DFT results

PBEsol run on NiCuAl2 in Fm-3m, Zn substituting for Cu, 1 in 8 finished: density of states within about 0.4 eV of the Fermi level = 0.233 states/eV per atom
r2SCAN run on Ti3WZn2 in P4/mmm, Hg substituting for Zn, 1 in 8 finished: density of states within about 0.4 eV of the Fermi level = 0.815 states/eV per atom
PBEsol run on hexagonal HfTaPd6 in P63/mmc, neutral Pd-on-Ta antisite (PdTa), simulation box of 48 atoms finished: density of states within about 0.4 eV of the Fermi level = 0.282 states/eV per atom
r2SCAN run on triclinic VHf2NbC4 in P-1, B substituting for C (B_{C}) (next to 3 Hf, 1 Nb and 2 V), 1 in every 16 substituted finished: density of states within about 0.4 eV of the Fermi level = 0.364 states/eV per atom
r2SCAN run on Sc2Pt4ZnSi3 in P-4m2, neutral Si-on-Pt antisite (site 2 of 3), 30-atom cell finished: density of states within about 0.4 eV of the Fermi level = 0.471 states/eV per atom
LDA run on orthorhombic BaHg2 in Imma, Ga substituting for Hg (GaHg), 1 in every 16 substituted finished: density of states within about 0.4 eV of the Fermi level = 0.630 states/eV per atom
LDA run on cubic Co2FeAl in Fm-3m, Sn substituting for Al (SnAl), 1 in every 8 substituted (remark: doubtful) finished: density of states within about 0.4 eV of the Fermi level = 0.769 states/eV per atom, spin polarisation near the Fermi level = -42.77 %
r2SCAN run on hexagonal TaVSi in P-62m finished: density of states within about 0.4 eV of the Fermi level = 0.416 states/eV per atom, spin polarisation near the Fermi level = -22.25 %, shear modulus (Hill average) = 126.2 GPa, Young's modulus (Hill average) = 314.8 GPa, elastic constant C11 = 371.1 GPa, elastic constant C12 = 118.3 GPa